At the DFT-PBEsol level, TiTaH₃ (space group Pmm2, orthorhombic) shows a magnetization M of 0.00 Bohr magnetons per atom.
At the DFT-r2SCAN level, NaCuH3 (space group I4/mcm) shows a magnetization M of 0.00 Bohr magnetons per atom.
At the DFT-r2SCAN level, CaCuZnSi₂ (space group I4̄m2, tetragonal) shows a magnetization M of 0.00 Bohr magnetons per atom.
At the r²SCAN+rVV10 level, LaYBr2 (space group P-3m1) shows a magnetization M of 0.00 Bohr magnetons per atom.